Simulation summary

r²SCAN+rVV10 with HSE06 band edges run on HfS3/HfS2 van der Waals heterostructure finished: conduction-band edge of the top layer above that of the bottom layer = 0.231 eV
r2SCAN run on Ti4GeN3 in #194 finished: magnetization M = 0.00 μB per atom